Simulation summary

Calculations on isopropoxodimethylaluminium adsorbed on a full inhibitor layer of (dimethylamino)trimethylsilane (bound by SiMe3(NMe2) + H* → SiC3H9* + C2H7N; 2.8 per nm²) on amorphous SiO2 with 4.1 OH per nm² (1.45 nm² cell) with transition-state theory on r2SCAN+rVV10 (remark: not checked against measurements; one patch of a glass that a learned potential made; the slab has a lower form; with estimated vibrations) yield an Arrhenius E_des for intact molecular desorption at 250 °C of 0.55 eV, a log10(ν_des / s⁻¹) for desorption of the intact molecule at 250 °C of 17.6, a lg(k_des/s⁻¹), molecular desorption, T = 150 °C of 11.0, a lg(k_des/s⁻¹), molecular desorption, T = 250 °C of 12.3 and a lg(k_des/s⁻¹), molecular desorption, T = 350 °C of 13.1. With transition-state theory on r2SCAN+rVV10, we obtain for bis(ethylcyclopentadienyl)ruthenium adsorbed on a full inhibitor layer of hexamethyldisilazane (bound by SiMe3(NHSiMe3) → Si2C6H18N* + ½ H2; 1.9 per nm²) on clean (0001) surface of ruthenium (in-plane cell area 1.57 nm²) (remark: not checked against measurements; with estimated vibrations) an Arrhenius E_des for intact molecular desorption at 250 °C of 0.60 eV, a log10(ν_des / s⁻¹) for desorption of the intact molecule at 250 °C of 18.2, a lg(k_des/s⁻¹), molecular desorption, T = 150 °C of 11.1 and a lg(k_des/s⁻¹), molecular desorption, T = 250 °C of 12.4. With transition-state theory on HSE06-D3(BJ)//r2SCAN+rVV10, we obtain for MoO2Cl2 adsorbed on a full inhibitor layer of methanesulfonic acid (bound by MeSO3H + OH* → CH3SO3* + H2O; 3.6 per nm²), less one molecule per cell, on amorphous Al2O3 with 7.2 OH per nm² (1.11 nm² cell) (remark: not checked against measurements; one patch of a glass that a learned potential made; the slab has a lower form; with estimated vibrations) an Arrhenius E_des for intact molecular desorption at 400 °C of 1.34 eV, a lg(k_des/s⁻¹), molecular desorption, T = 250 °C of 4.6, a lg(k_des/s⁻¹), molecular desorption, T = 400 °C of 7.5 and a lg(k_des/s⁻¹), molecular desorption, T = 550 °C of 9.4. Calculations on MoCl5 adsorbed on clean (110) surface of tungsten (in-plane cell area 1.13 nm²) with transition-state theory on rev-vdW-DF2//r2SCAN+rVV10 (remark: this method missed its lab check on desorption; a lower, reacted state exists; its electronic state is in doubt) yield an Arrhenius E_des for intact molecular desorption at 250 °C of 6.08 eV, a lg(k_des/s⁻¹), molecular desorption, T = 150 °C of -54.2, a lg(k_des/s⁻¹), molecular desorption, T = 250 °C of -40.3, a lg(k_des/s⁻¹), molecular desorption, T = 350 °C of -31.0 and a lg(k_des/s⁻¹), molecular desorption, T = 450 °C of -24.2. Calculations on Mo(CO)6 adsorbed on a full inhibitor layer of CF3COOH (bound by CF3COOH + NH2* → C2O2F3* + NH3; 3.4 per nm²), less one molecule per cell, on amorphous Si3N4 with 4.3 NH2 and 4.3 NH per nm² (1.16 nm² cell) with transition-state theory on ωB97M-V//r2SCAN+rVV10 (remark: not checked against measurements; one patch of a glass that a learned potential made; the slab has a lower form; with estimated vibrations) yield an Arrhenius E_des for intact molecular desorption at 250 °C of 0.61 eV, a lg(k_des/s⁻¹), molecular desorption, T = 150 °C of 9.2, a lg(k_des/s⁻¹), molecular desorption, T = 250 °C of 10.6 and a lg(k_des/s⁻¹), molecular desorption, T = 350 °C of 11.5. Calculations on MoCl5 adsorbed on a full inhibitor layer of bis(dimethylamino)dimethylsilane (bound by SiMe2(NMe2)2 + H* → SiC4H12N* + C2H7N; 2.3 per nm²), less one molecule per cell, on hydroxylated monoclinic ZrO₂ (1̄11) surface with a bridging OH density of 4.5 nm⁻² (in-plane cell area 1.33 nm²) with transition-state theory on optB88-vdW//r2SCAN+rVV10 (remark: not checked against measurements; with estimated vibrations) yield an Arrhenius E_des for intact molecular desorption at 400 °C of 3.23 eV, a lg(k_des/s⁻¹), molecular desorption, T = 250 °C of -13.4, a lg(k_des/s⁻¹), molecular desorption, T = 400 °C of -6.5 and a lg(k_des/s⁻¹), molecular desorption, T = 550 °C of -2.1. With transition-state theory on rev-vdW-DF2//r2SCAN+rVV10, we obtain for bis(cyclopentadienyl)dimethylhafnium adsorbed on a full inhibitor layer of (dimethylamino)trimethylsilane (bound by SiMe3(NMe2) + H* → SiC3H9* + C2H7N; 2.5 per nm²), less one molecule per cell, on a-HfO₂ with an OH site density of 6.7 sites/nm² (in-plane cell area 1.19 nm²) (remark: not checked against measurements; one patch of a glass that a learned potential made; with estimated vibrations) an Arrhenius E_des for intact molecular desorption at 250 °C of 0.76 eV, a lg(k_des/s⁻¹), molecular desorption, T = 150 °C of 8.8, a lg(k_des/s⁻¹), molecular desorption, T = 250 °C of 10.5 and a lg(k_des/s⁻¹), molecular desorption, T = 350 °C of 11.7. Calculations on H2 adsorbed on a full inhibitor layer of acetic acid (bound by AcOH → C2H3O* + O* + ½ H2; 3.9 per nm²) on clean (110) surface of molybdenum (in-plane cell area 1.54 nm²) with transition-state theory on optB88-vdW//r2SCAN+rVV10 (remark: r2SCAN+rVV10 missed its lab check on layers' densities and losses) yield an Arrhenius E_des for intact molecular desorption at 250 °C of 0.01 eV, a lg(k_des/s⁻¹), molecular desorption, T = 150 °C of 12.3, a lg(k_des/s⁻¹), molecular desorption, T = 250 °C of 12.4, a lg(k_des/s⁻¹), molecular desorption, T = 350 °C of 12.4 and a lg(k_des/s⁻¹), molecular desorption, T = 450 °C of 12.4.